Computed values

At the r²SCAN+U level, triclinic Cr4Ti5Si3O20 (#1) shows a mean atomic volume of 10.7 Å^3/atom.